Simulation summary

Calculations on Cs2LiTlF6 [Fm-3m] with r²SCAN yield a magnetization M of 0.0 Bohr magnetons per atom.
Calculations on ordered Mg₀.₇₅Zn₀.₂₅ [No. 194] with r²SCAN yield a phonon-limited electrical resistivity at room temperature in the lowest-resistivity direction of 7.00 uOhm cm.
With r2SCAN+rVV10, we obtain for elpasolite LuLiCs₂Cl₆ a magnetization M of 0.0 Bohr magnetons per atom.
Calculations on the (211) ZnLiSb surface [No. 216] with r2SCAN+rVV10 yield a surface formation energy of 0.7 J/m^2.
With r²SCAN, we obtain for Pt₉Sc₅Si₇ [No. 174] an rms group velocity of electrons at the Fermi energy of 2.66 10⁵ m/s.
With PBEsol, fully quasi-harmonic, we obtain for AsTe [No. 225] a full-QHA α_V/3 at room temperature (PBEsol) of 23.7 ppm/°C.
With PBEsol with the coupling to phonons, we obtain for Cr3Ge [Pm-3n] a linear specific heat coefficient of 10.03 mJ/(mol K²).
Calculations on Ba2BiCl [R-3m] with r²SCAN yield an optical permittivity ε_opt of 6.85.
Calculations on KLiTe [P4/nmm] with r²SCAN yield a ρ of 3.19 g/cm³, an energy relative to the most stable decomposition products of -57 meV per atom and a cohesive energy per atom of 2.83 eV atom⁻¹.
Calculations on PbCsI₃ [No. 63] with HSE yield a computed energy band gap of 3.0 eV.
Calculations on Ba₂SbI [No. 166] with r2SCAN+rVV10 yield a magnetization M of 0.0 Bohr magnetons per atom.
With HSE, we obtain for InKO₂ [No. 166] a computed direct gap E_g^dir of 3.87 eV.
Calculations on ordered Mg₀.₄Zn₀.₆Se₀.₂S₀.₈ [No. 119] with AMSET (r2SCAN's bands fitted to HSE06's, with spin-orbit coupling) yield a μ_p at room temperature from AMSET of 17.7 cm²/Vs, a p-type Seebeck coefficient S (10¹⁹ cm⁻³, 300 K, AMSET) of 441 uV/K, an AMSET-predicted p-type electrical conductivity at a carrier density of 10¹⁹ cm⁻³ and T = 300 K of 22 S/cm, a hole mobility μ_h at room temperature along the second-highest-mobility axis (AMSET) of 22 cm²/Vs, an AMSET-calculated mobility at room temperature for a hole concentration of 10¹⁹ cm⁻³ of 14 cm²/Vs and a Fröhlich scattering rate for holes in the pristine material at room temperature of 68.2 per ps.
Calculations on stannite-type SnMgCu₂S₄ with derived from HSE06 and from r2SCAN's bands fitted to HSE06's (with spin-orbit coupling) yield a computed band gap in the presence of spin-orbit coupling of 1.47 eV. In the lab, it shows a band gap of 1.6 eV.
With r²SCAN, we obtain for LiSbF₆ [No. 225] a magnetization M of 0.0 Bohr magnetons per atom.
Calculations on PdZr₂H₂ [No. 139] with r²SCAN yield a V/N of 13 Å³ per atom.